First-principles data

According to HSE06, Mg6GeO8 in Fm-3m has a calculated lowest direct bandgap of 6.23 eV.
According to HSE06, BaO3Zn2 in No. 71 has a calculated lowest direct bandgap of 3.68 eV, a bandgap calculated with spin–orbit coupling (SOC) of 3.14 eV, a density of 6.57 g/cc and a signed distance to the hull of all other phases (positive above) of 44 meV/atom.
At the HSE06 level, AgInSeTe in No. 24 shows a calculated lowest direct bandgap of 0.95 eV.
At the HSE06 level, AgCdGaTe3 in No. 122 shows a calculated lowest direct bandgap of 1.15 eV and a bandgap calculated with spin–orbit coupling (SOC) of 0.91 eV.
At the BEEF-vdW level, Gd3In5O12 in No. 230 shows a calculated lowest direct bandgap of 1.88 eV.
At the HSE06 level, AgO2Y in No. 194 shows a calculated lowest direct bandgap of 4.34 eV, a bandgap calculated with spin–orbit coupling (SOC) of 3.83 eV, a density of 5.75 g/cc and a signed distance to the hull of all other phases (positive above) of -21 meV/atom.
At the HSE06 level, O26Si4Sr3Ta6 in No. 189 shows a calculated lowest direct bandgap of 4.70 eV, a bandgap calculated with spin–orbit coupling (SOC) of 4.67 eV, a density of 5.87 g/cc and a signed distance to the hull of all other phases (positive above) of 4 meV/atom.
At the HSE06 level, Cs2GdI6Na in No. 225 shows a calculated lowest direct bandgap of 3.98 eV.